Computed values

Task: estimate the DFT (PBEsol) result for La2Pt2Ga3Ge3 (C2).
Answer: volume 19.8 Å³/atom

Task: estimate the DFT (r2SCAN) result for a neutral Zr monovacancy (12-fold site) in Zr4PdAg (P4/mmm, tetragonal) (24 atoms per supercell).
Answer: mean outward shift of the defect site's first shell of neighbours -0.106 Å and largest shift of a host atom 0.270 Å

Q: What does hybrid DFT (HSE06) give for FrAgSnCl6 (P312, trigonal)?
A: The bulk modulus is 12 GPa.

Task: estimate the DFT (PBEsol) result for a Ru atom occupying a Mn lattice site in Mn3Pt (Pm-3m, cubic) (Ru doping level: 16.7%) (remark: doubtful: the cells may be in different spin or electronic states, so their differences needn't come from the stated change).
Answer: net spin moment of the cell 3.562 μB

Task: estimate the EV93 result for W2SnTe2S2Se2 (P1).
Answer: density of states within about 0.4 eV of the Fermi level 0.293 states/eV per atom

Q: What does HSEsol give for a (101)-oriented surface of La3V2N6 (I4/mmm, tetragonal) (11.4 Å thin film)?
A: The work function is 2.97 eV.

Task: estimate the HSE12s result for scheelite-type LiScF4.
Answer: theoretical smallest direct gap 9.677 eV

Task: estimate the hybrid DFT (HSE06) result for a S atom occupying a N lattice site (next to 3 V and 3 W) in CrV2WN4 (P-6m2, hexagonal) (1/16 substitution).
Answer: density of states within about 0.4 eV of the Fermi level 0.402 states/eV per atom

Q: What does r²SCAN+rVV10 give for a Pt atom occupying an Y lattice site in rocksalt YN (Fm-3m, cubic) (1/16 substitution)?
A: The net spin moment of the cell is 1 μB and the largest spin moment on one atom is 0.566 μB.

Q: What does PET-OMAD-S+D3(BJ) (machine-learned potential) give for a neutral Te monovacancy (next to 2 Cd and 2 Pb) in PbCd5S3Te3 (Cm, monoclinic) (36-atom cell, μi = μi(pure element))?
A: The formation energy is 0.59 eV.

Task: estimate the DFT (LDA) result for a Cd atom occupying an Al lattice site (site 3 of 3) in NbIr4Al5 (P4/mmm, tetragonal) (1/20 substitution).
Answer: density of states within about 0.4 eV of the Fermi level 0.268 states/eV per atom

Task: estimate the DFT (r2SCAN) result for a (100)-oriented surface of AgCuTl2Cl6 (I4/mmm, tetragonal) (6.9 Å thin film).
Answer: electron affinity 6.22 eV

Q: What does mBEEF give for a neutral Al monovacancy in ScCu9Al2 (C2/m, monoclinic) (36-atom cell, μi = μi(pure element)) (remark: doubtful: it includes the strain energy of another functional's geometry)?
A: The formation energy is 2.00 eV.

Task: estimate the r²SCAN+SOC result for a (100)-oriented surface of Ta3V2C5 (C2/m, monoclinic) (8.9 Å thin film) (remark: doubtful: it includes the strain energy of another functional's geometry).
Answer: surface energy 3.31 J/m2

Task: estimate the HSE06+D3 result for Sb4AsPTeS3 (Cm, monoclinic).
Answer: mean distance from As to its 3 nearest neighbours 2.569 Å and mean distance from P to its 3 nearest neighbours 2.510 Å

Task: estimate the DFT (r2SCAN) result for Zn substituting for Cr in Rb2NaCrCl6 (Fm-3m) (1 in 4).
Answer: net spin moment of the cell 8.019 μB and largest spin moment on one atom 2.735 μB

Q: What does mBEEF give for Ca4Ir2PdPtN4 (Fmmm) (remark: doubtful: it includes the strain energy of another functional's geometry)?
A: The energy of mixing from Ca2IrPtN2 and Ca2IrPdN2 in the Pmmm structure is -2.495 meV/atom.

Q: What does DFT (PBEsol) give for a (101)-oriented surface of Co3Si (I4/mcm, tetragonal) (6.0 Å thin film)?
A: The surface energy is 2.28 J/m2.

Q: What does SOGGA11 give for a neutral Pb-on-Sn antisite (next to 3 Se) in PbSnSSe (Pm) (32-atom cell, from the pure elements) (remark: doubtful: it includes the strain energy of another functional's geometry)?
A: The formation energy is -0.05 eV.

Q: What does HISS give for a (100)-oriented surface of MnPdNiGa (I-4m2, tetragonal) (7.6 Å thin film)?
A: The theoretical band gap is 0.00 eV.

Task: estimate the DFT (r2SCAN) result for Sc2S3 (Fddd, orthorhombic).
Answer: theoretical smallest direct gap 1.410 eV
Experiment gives it a band gap of 2.8 eV.

Task: estimate the r²SCAN+SOC result for Ba substituting for La in CaLaPdCu (Amm2) (1 in 6) (remark: doubtful: it includes the strain energy of another functional's geometry).
Answer: substitution energy 0.67 eV

Q: What does DD-r²SCANH give for an Ag atom occupying a Mg lattice site (site 1 of 2) in ordered Mg0.5Cd0.5Te (R3m, rhombohedral) (1/8 substitution)?
A: The theoretical gap between filled and empty levels is 0.000 eV.

Q: What does BLYP give for Li6P2Te7Se (Pm, monoclinic) (remark: doubtful: the cell and its end members may not have kept one structure)?
A: The energy of mixing from Li3PSe4 and Li3PTe4 in the Pmn21 structure is 2.156 meV/atom.